Computed values

Task: estimate the ωB97X-D3(BJ) result for gaseous CHCl=CHCl (name: (Z)-1,2-dichloroethylene).
Answer: internuclear distance of the C–Cl bond 1.712 angstrom, internuclear distance of the C–H bond 1.082 angstrom and C–C distance 1.323 angstrom